Computed values

Crystal & Symmetry & Theory & Remark & Result \\
\hline
PtIr2 & Immm, orthorhombic & r²SCAN & - & near-Fermi-level density of states (DOS, window half-width ≈ 0.2 eV) 1.180 states/eV per atom; avg. Fermi velocity v_F 4.734 10⁵ m/s; intraband plasma frequency ω_p (isotropic average) 8.043 eV; bulk resistivity × MFP, directional mean 4.581 10⁻¹⁶ Ω m² \\
PdAuIn2 & P4/mmm & SevenNet-l3i5 (machine-learned potential) & doubtful: it relaxed to a cell whose proportions differ from the given one's by over 8% & elastic stiffness coefficient c11 95.29 GPa; elastic stiffness coefficient c12 96.69 GPa; elastic stiffness coefficient c13 90.62 GPa; elastic stiffness coefficient c33 103.4 GPa; elastic stiffness coefficient c44 -5.07 GPa \\